Calculated properties

Task: estimate the HSE06 + SOC result for valence-band holes in CuAsO<sub>3</sub> (R-3) (remark: The holes are so heavy that they may hop rather than move in bands, which the calculation assumes).
Answer: Seebeck coefficient at 900 K (doping 1e+18 per cm³) -373 μV/K, Seebeck coefficient at 900 K (doping 1e+19 per cm³) -201 μV/K, Seebeck coefficient at 900 K (doping 1e+20 per cm³) 468 μV/K and Seebeck coefficient at 900 K (doping 1e+21 per cm³) 308 μV/K

Q: What does r²SCAN + SOC give for conduction-band electrons in YMoB<sub>4</sub> (Pbam) (remark: The undoped crystal's own electrons and holes change the coefficient by 10 μV/K or more up to 10¹⁸ per cm³ at 300 K, up to 10¹⁹ at 600 K and up to 10²⁰ at 900 K, and the second set's often at heavier doping and lower temperature too. Those values hang on the gap, and on giving electrons and holes the same relaxation time. r2SCAN usually makes a gap too narrow. HSE06 gives these bands a gap of 0.54 eV)?
A: The Seebeck coefficient at 900 K (doping 1e+18 per cm³) is -17 μV/K, the Seebeck coefficient at 900 K (doping 1e+19 per cm³) is -42 μV/K, the Seebeck coefficient at 900 K (doping 1e+20 per cm³) is -212 μV/K and the Seebeck coefficient at 900 K (doping 1e+21 per cm³) is -166 μV/K.

Q: What does HSE06 + SOC give for valence-band holes in Ca<sub>2</sub>ZnBi<sub>2</sub> (Cmc2<sub>1</sub>)?
A: The Seebeck coefficient at 900 K (doping 1e+18 per cm³) is -23 μV/K, the Seebeck coefficient at 900 K (doping 1e+19 per cm³) is -13 μV/K and the Seebeck coefficient at 900 K (doping 1e+20 per cm³) is 66 μV/K.

Q: What does HSE06 + SOC give for valence-band holes in CaAg<sub>2</sub>PdF<sub>6</sub> (C2/m) (remark: The holes are so heavy that they may hop rather than move in bands, which the calculation assumes)?
A: The Seebeck coefficient at 900 K (doping 1e+18 per cm³) is 834 μV/K, the Seebeck coefficient at 900 K (doping 1e+19 per cm³) is 635 μV/K, the Seebeck coefficient at 900 K (doping 1e+20 per cm³) is 436 μV/K and the Seebeck coefficient at 900 K (doping 1e+21 per cm³) is 235 μV/K.